Computed values

| Compound | System | Functional | Remark | Result |
|---|---|---|---|---|
| monoclinic HfO2 | W-Al pair (W_Hf–Al_Hf), charge -2, spin 3/2, about C1 symmetry, nucleus: Hf with 7 O at 1.99 to 2.29 Å, 3.83 Å from the atom with the most spin | DFT-HSE06 | - | ∫(ρ↑ − ρ↓) dV over the atom's Voronoi cell 0.027 electrons; s-projected spin magnetization within the atom's PAW sphere 0.001 electrons; integrated p spin density inside the atomic PAW sphere 0.001 electrons; integrated d spin density inside the atomic PAW sphere 0.026 electrons |
| SiO2(101) (α-cristobalite, single SiOH: 4.9 nm⁻²) | N atom (in C6H17N3Zr; bonded to 2 C and Zr; accepting an H bond from O) of the adsorbed product of the step O-Zr(NMe2)3* + O → O-Zr(NMe2)2(NMeCH2)* + OH (earlier: Zr(NMe2)4 binds at O-H and loses NMe2 as HNMe2), at a coverage of 0.61/nm² | PBEsol ΔSCF on r²SCAN+rVV10 geometries | its lab check passed, but had no case like this; the product may have lower forms | N 1s core-level binding energy (CLBE, from the surface's pre-adsorption vacuum level, aligned to one measured peak) 403.78 eV |